First-principles data

compound & space group & case & method & remark & result \\
\hline
TiTaGe & P4/nmm, no. 129 & - & PET-OMAD-S (machine-learned potential) & - & cell volume per atom 15.8 A^3/atom \\
Ba2BiSbO6 & C2/m, no. 12 & under uniaxial strain of +3% in the [100] direction, other dimensions fixed & DFT (PBEsol) & - & strain-induced change in total energy 8.786 meV/atom; uniaxial stress σ (positive in tension) 5.820 GPa \\
ordered TlOCl0.5I0.25Br0.25 & Fmm2, no. 42 & - & DFT (LDA) & - & cell volume per atom 22.1 A^3/atom \\
Mg3HfZr5N3 & Cm, no. 8 & - & DFT (PBEsol) & doubtful & ⟨dNN⟩ 2.468 Å; lattice constant a 5.614 Å; unit-cell parameter c 7.899 Å \\